HSE06 hybrid DFT predicts that HoBiSe3 (space group #160) (remark: 4f levels left out) has a calculated band gap of 1.58 eV.
HSE06 hybrid DFT predicts that Ge2Te3 (space group #162) has a calculated band gap of 0.90 eV.